{"formula": "Zn5CdO6", "sg": "R32", "xc": "PET-OMat-S (machine-learned potential)", "remark": "doubtful: the cell and its end members may not have kept one structure", "alloy formation enthalpy from the P63/mmc parent compounds CdO and ZnO [meV per atom]": 24.41}